Calculations on gaseous VCl (name: vanadium monochloride) with ωB97M-V//ωB97X-D3(BJ) yield a spin multiplicity of the ground state of 5.

With ωB97M(2)//PBE0-D3(BJ), we obtain for the gas-phase reaction GeH2(py) → GeH2 + pyridine (py: pyridine) (remark: not checked against measurements) a bond dissociation energy at 298 K (as an enthalpy) of 108.4 kJ mol⁻¹.